Computed values

Fe₁₃Ni₃ (space group P4/mmm) by AM05 -> DOS within ~0.4 eV of E_F 1.059 states/eV per atom, DOS spin polarization near E_F -26.93 %, max. atomic spin moment m_s 2.490 Bohr magnetons
Lu₂Bi₂AsCl (space group P3m1), at 1 GPa by r²SCAN+D3(BJ) -> DOS within ~0.4 eV of E_F 0.595 states/eV per atom
filled skutterudite LaFe₄Sb₁₂ by DFT (PBEsol) -> DOS within ~0.4 eV of E_F 0.356 states/eV per atom, DOS spin polarization near E_F -35.79 %, max. atomic spin moment m_s 0.259 Bohr magnetons
ordered W₀.₅Mo₀.₅Al₅ (space group P312), +2% biaxial strain in the (0001) plane by r2SCAN meta-GGA -> DOS within ~0.4 eV of E_F 0.191 states/eV per atom
ScMn₄Al₈ (space group I4/mmm), +0.5% uniaxial strain along [100] by DFT (PBE) -> DOS within ~0.4 eV of E_F 0.670 states/eV per atom
FeGa₁₃ (space group C2/m) by r2SCAN meta-GGA -> DOS within ~0.4 eV of E_F 0.373 states/eV per atom
OsSe2 (space group Pa-3), -3.6% biaxial strain in the (001) plane, other dimensions held by r2SCAN meta-GGA -> DOS within ~0.4 eV of E_F 0.057 states/eV per atom
NiP₃ (space group Im3̄) by DFT (PBEsol) -> DOS within ~0.4 eV of E_F 0.414 states/eV per atom
NaFeO2 (space group R-3m), spins ferromagnetic by DFT-LDA (remark: doubtful) -> DOS within ~0.4 eV of E_F 0.622 states/eV per atom, DOS spin polarization near E_F -95.36 %
Sn₂W₂Se₅Te₃ (space group P3m1) by rev-vdW-DF2 -> DOS within ~0.4 eV of E_F 0.326 states/eV per atom
Ti₃Hf₂Nb₃Si₈ (space group Pmm2) by r2SCAN meta-GGA -> DOS within ~0.4 eV of E_F 0.504 states/eV per atom
Cr5FeSe3Te3 (space group P3m1), -1% biaxial strain in the (0001) plane by DFT (PBE) -> DOS within ~0.4 eV of E_F 0.698 states/eV per atom, DOS spin polarization near E_F 20.71 %, max. atomic spin moment m_s 3.590 Bohr magnetons
NbMoTe₄ (space group P2₁/m) by DFT-LDA -> DOS within ~0.4 eV of E_F 0.521 states/eV per atom
CuMgO₂ (space group P4/mmm) by DFT (PBE) -> DOS within ~0.4 eV of E_F 0.362 states/eV per atom
Ti₃MoS₇Se (space group P3m1) by r2SCAN meta-GGA -> DOS within ~0.4 eV of E_F 0.226 states/eV per atom
TiV₂W₃N₆ (space group Imm2), +3% uniaxial strain along [001], other dimensions held by r2SCAN meta-GGA -> DOS within ~0.4 eV of E_F 0.364 states/eV per atom, total energy per atom referenced to zero strain 16.82 meV per atom, uniaxial stress (+ tensile, − compressive) 18.54 GPa
Ti₂TaVGe₂Si₆ (space group C2) by DFT (PBEsol) -> DOS within ~0.4 eV of E_F 0.327 states/eV per atom
orthorhombic MnAl₆, +0.75% biaxial strain in the (001) plane by DFT (PBEsol) -> DOS within ~0.4 eV of E_F 0.342 states/eV per atom
Ti5TaAl2C4 (space group P3m1), +2.4% biaxial strain in the (0001) plane by revTPSS -> DOS within ~0.4 eV of E_F 0.316 states/eV per atom
Li₆In₅Al (space group P3m1), at 2.5 GPa by DFT-LDA -> DOS within ~0.4 eV of E_F 0.152 states/eV per atom
Zr₂CN (space group P3̄m1) by DFT (PBE) -> DOS within ~0.4 eV of E_F 0.241 states/eV per atom
SnSi5C2Ge4 (space group Cm) by DFT (PBE) -> DOS within ~0.4 eV of E_F 0.069 states/eV per atom
Ta₃CrO₈ (space group Immm), on the lattice of V3CrO8 by DFT-LDA -> DOS within ~0.4 eV of E_F 0.267 states/eV per atom, DOS spin polarization near E_F -46.39 %, max. atomic spin moment m_s 2.174 Bohr magnetons
NbTi₃O₈ (space group C2/m), -2.4% biaxial strain in the (001) plane by GFN1-xTB (tight binding) -> DOS within ~0.4 eV of E_F 0.385 states/eV per atom, total energy per atom referenced to zero strain 7.825 meV per atom, average in-plane normal stress (+ tensile, − compressive) -5.724 GPa
MnPtTe₂ (space group P3̄m1), -0.75% uniaxial strain along [11-20] by DFT (PBE) -> DOS within ~0.4 eV of E_F 0.649 states/eV per atom, max. atomic spin moment m_s 3.598 Bohr magnetons, total energy per atom referenced to zero strain -0.115 meV per atom, uniaxial stress (+ tensile, − compressive) -0.021 GPa
HfZrTi2Ge4Si4 (space group C222), +1.5% uniaxial strain along [010] by DFT (PBEsol) -> DOS within ~0.4 eV of E_F 0.364 states/eV per atom, total energy per atom referenced to zero strain 3.300 meV per atom, uniaxial stress (+ tensile, − compressive) 4.929 GPa
Mo₄S₅SeTe₂ (space group P3m1), at 4 GPa by r²SCAN+rVV10 (remark: doubtful) -> DOS within ~0.4 eV of E_F 0.096 states/eV per atom
TaMoS2Se2 (space group P3m1), +3% biaxial strain in the (0001) plane by PBE+D3(BJ) (remark: doubtful: the average over energy may be far from the value at the Fermi level itself, and can even change the other way) -> DOS within ~0.4 eV of E_F 0.376 states/eV per atom
V₂TaTiC₄ (space group P2/c), -0.75% biaxial strain in the (100) plane by r2SCAN meta-GGA -> DOS within ~0.4 eV of E_F 0.397 states/eV per atom, total energy per atom referenced to zero strain 2.273 meV per atom, average in-plane normal stress (+ tensile, − compressive) -5.027 GPa
Ta₃WSe₈ (space group Imm2) by r²SCAN+rVV10 (remark: doubtful) -> DOS within ~0.4 eV of E_F 0.528 states/eV per atom
ordered W₀.₅Mo₀.₅N (space group C2/m) by vdW-DF-cx -> DOS within ~0.4 eV of E_F 0.442 states/eV per atom
ordered AlP₀.₈₇₅Sb₀.₁₂₅ (space group R3m) by DFT-LDA -> DOS within ~0.4 eV of E_F 0.044 states/eV per atom